Computed values

Calculations on AlF3 on Al-terminated NiAl(100) with optB88-vdW//rev-vdW-DF2 (remark: the same calculation in rev-vdW-DF2 missed its lab check on binding energies) yield a harmonic free energy of adsorption at 10 Pa (200 °C) of -1.53 eV, a harmonic free energy of adsorption at 10 Pa (300 °C) of -1.28 eV and a harmonic free energy of adsorption at 10 Pa (400 °C) of -1.03 eV. Calculations on SiCl2F2 adsorbed on the Co/Si-terminated CoSi2(110) surface with r2SCAN+rVV10//rev-vdW-DF2 (remark: the same calculation in rev-vdW-DF2 missed its lab check on binding energies) yield a harmonic free energy of adsorption at 10 Pa (200 °C) of 0.78 eV, a harmonic free energy of adsorption at 10 Pa (300 °C) of 1.01 eV and a harmonic free energy of adsorption at 10 Pa (400 °C) of 1.24 eV. Calculations on W(C6H6)2/t-WSi2(112) (Si-terminated) with r2SCAN+rVV10//rev-vdW-DF2 (remark: the same calculation in rev-vdW-DF2 missed its lab check on binding energies) yield a harmonic free energy of adsorption at 10 Pa (200 °C) of 0.02 eV and a harmonic free energy of adsorption at 10 Pa (300 °C) of 0.29 eV. With rev-vdW-DF2, we obtain for AlF3 adsorbed on the Al/Ru-terminated RuAl(110) surface (remark: this method missed its lab check on binding energies) a harmonic free energy of adsorption at 10 Pa (200 °C) of -0.43 eV, a harmonic free energy of adsorption at 10 Pa (300 °C) of -0.19 eV and a harmonic free energy of adsorption at 10 Pa (400 °C) of 0.06 eV. Calculations on CH3/MoSi2(110) (tetragonal phase, Mo/Si-terminated) with optB88-vdW//rev-vdW-DF2 (remark: the same calculation in rev-vdW-DF2 missed its lab check on binding energies) yield a harmonic free energy of adsorption at 10 Pa (200 °C) of -0.73 eV, a harmonic free energy of adsorption at 10 Pa (300 °C) of -0.48 eV and a harmonic free energy of adsorption at 10 Pa (400 °C) of -0.23 eV. With r2SCAN+rVV10//rev-vdW-DF2, we obtain for SiBr2I2 adsorbed on Si-terminated ZrSi2(021) (c < a < b) (remark: the same calculation in rev-vdW-DF2 missed its lab check on binding energies; some starts fell apart, so it may be short-lived) a harmonic free energy of adsorption at 10 Pa (200 °C) of 0.59 eV, a harmonic free energy of adsorption at 10 Pa (300 °C) of 0.86 eV and a harmonic free energy of adsorption at 10 Pa (400 °C) of 1.12 eV. Calculations on adsorbed [Ir(acac)(CO)2] on the (100) surface of iridium (acac: acetylacetonate) with optB88-vdW//rev-vdW-DF2 (remark: the same calculation in rev-vdW-DF2 missed its lab check on binding energies) yield a harmonic free energy of adsorption at 10 Pa (200 °C) of -1.91 eV, a harmonic free energy of adsorption at 10 Pa (300 °C) of -1.60 eV and a harmonic free energy of adsorption at 10 Pa (400 °C) of -1.30 eV. Calculations on CH3F adsorbed on θ-CuAl2(101) (Al/Cu-terminated) with optB88-vdW//rev-vdW-DF2 (remark: the same calculation in rev-vdW-DF2 missed its lab check on binding energies) yield a harmonic free energy of adsorption at 10 Pa (200 °C) of 0.71 eV, a harmonic free energy of adsorption at 10 Pa (300 °C) of 0.90 eV and a harmonic free energy of adsorption at 10 Pa (400 °C) of 1.08 eV. With r2SCAN+rVV10//rev-vdW-DF2, we obtain for Hacac adsorbed on Al/Cu-terminated η2-CuAl(001) (axes b < c < a) (Hacac: acetylacetone (enol)) (remark: the same calculation in rev-vdW-DF2 missed its lab check on binding energies) a harmonic free energy of adsorption at 10 Pa (200 °C) of -1.05 eV, a harmonic free energy of adsorption at 10 Pa (300 °C) of -0.74 eV and a harmonic free energy of adsorption at 10 Pa (400 °C) of -0.43 eV. With r2SCAN+rVV10//rev-vdW-DF2, we obtain for the cyclo-CH(SiI3)CHCHCHCH adsorption structure on Ti5Si3(0001) with Si/Ti surface termination (remark: the same calculation in rev-vdW-DF2 missed its lab check on binding energies; run without spin, with rev-vdW-DF2's change with spin added; the program warned about an electronic state; some starts fell apart, so it may be short-lived) a harmonic free energy of adsorption at 10 Pa (200 °C) of -1.06 eV, a harmonic free energy of adsorption at 10 Pa (300 °C) of -0.74 eV and a harmonic free energy of adsorption at 10 Pa (400 °C) of -0.43 eV. With r2SCAN+rVV10//rev-vdW-DF2, we obtain for C6H6 on Pt(111) (remark: the same calculation in rev-vdW-DF2 missed its lab check on binding energies) a harmonic free energy of adsorption at 10 Pa (200 °C) of -1.23 eV, a harmonic free energy of adsorption at 10 Pa (300 °C) of -0.95 eV and a harmonic free energy of adsorption at 10 Pa (400 °C) of -0.67 eV. With RPBE//rev-vdW-DF2, we obtain for atomic Cl on Rh(100) (remark: the same calculation in rev-vdW-DF2 missed its lab check on binding energies) a harmonic free energy of adsorption at 10 Pa (200 °C) of -2.16 eV, a harmonic free energy of adsorption at 10 Pa (300 °C) of -1.96 eV and a harmonic free energy of adsorption at 10 Pa (400 °C) of -1.75 eV. With r2SCAN+rVV10//rev-vdW-DF2, we obtain for the TiF3 adsorbate on a Si/Ti-terminated (131) slab of C54-type TiSi2 (bulk axes a < b < c) (remark: the same calculation in rev-vdW-DF2 missed its lab check on binding energies) a harmonic free energy of adsorption at 10 Pa (200 °C) of -2.78 eV, a harmonic free energy of adsorption at 10 Pa (300 °C) of -2.51 eV and a harmonic free energy of adsorption at 10 Pa (400 °C) of -2.24 eV. Calculations on AlCl2F adsorbed on Al-terminated Ni2Al3(10-11) with r2SCAN+rVV10//rev-vdW-DF2 (remark: the same calculation in rev-vdW-DF2 missed its lab check on binding energies) yield a harmonic free energy of adsorption at 10 Pa (200 °C) of -1.44 eV, a harmonic free energy of adsorption at 10 Pa (300 °C) of -1.19 eV and a harmonic free energy of adsorption at 10 Pa (400 °C) of -0.93 eV. Calculations on cyclo[CH(SiCl3)CHCHCHCH] adsorbed on Si-terminated Mo5Si3(110) with rev-vdW-DF2 (remark: this method missed its lab check on binding energies) yield a harmonic free energy of adsorption at 10 Pa (200 °C) of -0.17 eV, a harmonic free energy of adsorption at 10 Pa (300 °C) of 0.14 eV and a harmonic free energy of adsorption at 10 Pa (400 °C) of 0.45 eV. With optB88-vdW//rev-vdW-DF2, we obtain for the SiCl3F–NiSi(010) adsorption system (nickel/silicon surface termination, Miller indices in the b < a < c setting) (remark: the same calculation in rev-vdW-DF2 missed its lab check on binding energies) a harmonic free energy of adsorption at 10 Pa (200 °C) of 0.72 eV, a harmonic free energy of adsorption at 10 Pa (300 °C) of 0.96 eV and a harmonic free energy of adsorption at 10 Pa (400 °C) of 1.19 eV.